Q: What does DFT (r2SCAN) give for CsSe₂O₆ [Fd-3m]?
A: The energy of formation is -0.7 eV/atom.

Q: What does DFT-LDA give for AgGeF6 [P-1] (remark: doubtful)?
A: The volume is 12 Å³/atom.